{"compound": "amorphous phase of In-Ga-Zn-O with 3:1:1 cation stoichiometry", "system": "O atom (bonded to 3 In; 2.66 Å from the defect) at interstitial H (charge -1; as H on metal; nearest metals In at 1.9 Å, In at 2.2 Å, Ga at 2.8 Å, Zn at 2.9 Å and In at 2.9 Å)", "method": "DFT (r2SCAN)", "remark": "such values missed their lab check; a learned potential made the glass; usually not the lowest form at this charge", "quadrupole coupling C_Q of ¹⁷O [MHz]": 4.75, "field-gradient asymmetry η": 0.36}
{"compound": "amorphous Ga-Zn-O with Ga:Zn = 5:1", "system": "O atom (bonded to 2 Ga and 1 Zn at 1.83 to 1.92 Å), quenched sample no. 7, free of defects", "method": "r2SCAN with semicore states", "remark": "such values missed their lab check; a learned potential made the glass", "quadrupole coupling C_Q of ¹⁷O [MHz]": 6.66}
{"compound": "amorphous Ga-Zn-O with Ga:Zn = 1:1", "system": "O atom (bonded to 2 Ga and 1 Zn; 2.85 Å from the defect) at interstitial H (charge -1; as H on metal; nearest metals Zn at 1.7 Å, Zn at 1.7 Å, Zn at 3.2 Å, Ga at 3.3 Å and Ga at 3.3 Å)", "method": "HSE06 on r2SCAN geometries", "remark": "such values missed their lab check; a learned potential made the glass; usually not the lowest form at this charge", "quadrupole coupling C_Q of ¹⁷O [MHz]": 5.88}
{"compound": "amorphous In-Zn-O with In:Zn = 2:1", "system": "O atom (bonded to 3 In and 1 Zn; 2.56 Å from the defect) at an O vacancy with one H 2.7 Å away (charge -1; as H on metal; the missing O was bonded to 3 In and 1 Zn; the metals nearest to the vacant site are In at 1.5 Å, In at 2.1 Å, Zn at 2.2 Å, In at 2.4 Å and In at 3.7 Å)", "method": "DFT (r2SCAN)", "remark": "such values missed their lab check; a learned potential made the glass; it may ionize in a larger cell; metals trap two of the electrons, and in HSE06 such forms are almost never as stable as charge +1", "quadrupole coupling C_Q of ¹⁷O [MHz]": 3.19, "field-gradient asymmetry η": 0.60}
{"compound": "amorphous Ga-Zn-O with Ga:Zn = 2:1", "system": "O atom (bonded to 2 Ga and 2 Zn; 3.65 Å from the defect) at interstitial H (charge +1; as a hydroxyl; nearest metals Ga at 2.4 Å, Ga at 2.5 Å, Zn at 2.5 Å, Ga at 2.6 Å and Ga at 3.4 Å)", "method": "DFT (r2SCAN)", "remark": "such values missed their lab check; a learned potential made the glass; includes a lasting rearrangement of the glass", "quadrupole coupling C_Q of ¹⁷O [MHz]": 2.66, "field-gradient asymmetry η": 0.22}
{"compound": "amorphous phase of In-Ga-Zn-O with 4:1:1 cation stoichiometry", "system": "O atom (bonded to 1 In, 1 Ga and 1 Zn; to 1 In, 1 Ga and 2 Zn without the defect; 3.29 Å from the defect) at an O vacancy holding one H (charge +1; as H on metal; the missing O was bonded to 3 In; nearest metals In at 2.1 Å, In at 2.3 Å, In at 2.5 Å, In at 3.1 Å and In at 3.2 Å)", "method": "LAK on r2SCAN geometries", "remark": "such values missed their lab check; a learned potential made the glass", "quadrupole coupling C_Q of ¹⁷O [MHz]": -2.82}
{"compound": "amorphous phase of In-Ga-Zn-O with 2:1:1 cation stoichiometry", "system": "O atom (bonded to 3 In and 1 Ga; 3.28 Å from the defect) at an O vacancy with one H 2.6 Å away (charge -1; as H on metal; the missing O was bonded to 3 In; the metals nearest to the vacant site are In at 1.7 Å, In at 1.8 Å, In at 2.3 Å, In at 3.1 Å and Ga at 3.4 Å)", "method": "LAK on r2SCAN geometries", "remark": "such values missed their lab check; a learned potential made the glass; it may ionize in a larger cell; metals trap two of the electrons, and in HSE06 such forms are almost never as stable as charge +1", "quadrupole coupling C_Q of ¹⁷O [MHz]": -2.08}
{"compound": "amorphous Ga2O3", "system": "O atom (bonded to 3 Ga at 1.86 to 1.98 Å), defect-free, quenched sample 6", "method": "r2SCAN with semicore states", "remark": "such values missed their lab check; a learned potential made the glass", "quadrupole coupling C_Q of ¹⁷O [MHz]": 5.85}
{"compound": "amorphous Ga-Zn oxide (Ga:Zn = 1:2)", "system": "O atom (bonded to 1 Ga and 3 Zn; 3.99 Å from the defect) (the lower in coupling of 2 such) at an O vacancy (charge +2; the missing O was bonded to 2 Ga and 1 Zn; nearest metals Zn at 2.8 Å, Ga at 2.9 Å, Ga at 3.0 Å, Zn at 3.0 Å and Ga at 3.3 Å)", "method": "LAK on r2SCAN geometries", "remark": "such values missed their lab check; a learned potential made the glass; includes a lasting rearrangement of the glass", "quadrupole coupling C_Q of ¹⁷O [MHz]": 2.01}
{"compound": "amorphous phase of In-Ga-Zn-O with 1:1:2 cation stoichiometry", "system": "O atom (bonded to 2 In, 1 Ga and 1 Zn; 2.63 Å from the defect) at an O vacancy holding two H (charge +2; as one H on metal and a hydroxyl; the missing O was bonded to 1 In, 1 Ga and 2 Zn; nearest metals Zn at 2.0 Å, Zn at 2.0 Å, In at 2.2 Å, Ga at 2.4 Å and Zn at 3.4 Å)", "method": "LAK on r2SCAN geometries", "remark": "such values missed their lab check; a learned potential made the glass", "quadrupole coupling C_Q of ¹⁷O [MHz]": 1.93}
{"compound": "amorphous phase of In-Ga-Zn-O with 1:4:1 cation stoichiometry", "system": "O atom (bonded to 1 In and 2 Ga; 2.76 Å from the defect) at an O vacancy holding one H (charge +1; as H on metal; the missing O was bonded to 1 In, 2 Ga and 1 Zn; nearest metals Ga at 1.8 Å, In at 2.3 Å, Ga at 2.8 Å, Zn at 2.9 Å and Zn at 3.2 Å)", "method": "HSE06 on r2SCAN geometries", "remark": "such values missed their lab check; a learned potential made the glass", "quadrupole coupling C_Q of ¹⁷O [MHz]": -3.49}
{"compound": "amorphous In-Ga-O with In:Ga = 1:1", "system": "O atom (bonded to 3 In and 1 Ga; 3.15 Å from the defect) at an O vacancy with one H 3.4 Å away (charge -1; as H on metal; the missing O was bonded to 3 In and 1 Ga; the metals nearest to the vacant site are In at 1.5 Å, In at 2.0 Å, Ga at 2.2 Å, In at 3.3 Å and Ga at 3.6 Å)", "method": "DFT (r2SCAN)", "remark": "such values missed their lab check; a learned potential made the glass; metals trap two of the electrons, and in HSE06 such forms are almost never as stable as charge +1", "quadrupole coupling C_Q of ¹⁷O [MHz]": 2.34, "field-gradient asymmetry η": 0.48}